First-principles data

Within LAK with a full core hole on r²SCAN geometries, an O atom (neighbours Zn at 1.87 Å (which has 4 O), Ga at 1.90 Å (5 O), In at 2.12 Å (6 O)) in amorphous InGaZnO4 generated with a cooling rate of 3 K/ps (defect-free, melt-quenched sample 3, broadened by 1 eV, energy scale aligned to the experimental peak of ZnO) (remark: such values missed their lab check; a learned potential made the glass) is found to have an onset of the O K-edge absorption (where the cross-section reaches 0.25 Mb) of 531.77 eV, a centroid of the O K-edge absorption (over 528 to 548 eV) of 538.73 eV, a peak energy of the O K-edge absorption (1st of 4 peaks) of 533.5 eV, a peak energy of the O K-edge absorption (2nd of 4 peaks) of 537.4 eV, a peak energy of the O K-edge absorption (3rd of 4 peaks) of 542.2 eV and a peak energy of the O K-edge absorption (4th of 4 peaks) of 546.6 eV.